First-principles data

compound & system & theory & remark & bond dissociation energy at 0 K [eV] \\
\hline
gas-phase dissociation Me2S → SMe + CH3 & parent molecule: dimethyl sulfide & ωB97M-V//ωB97X-D3(BJ) & not checked against measurements & 3.11 \\
gas-phase dissociation ZrCl2(OiPr) → ZrCl2 + OiPr & - & r²SCAN-D4//ωB97X-D3(BJ) & not checked against measurements & 5.19 \\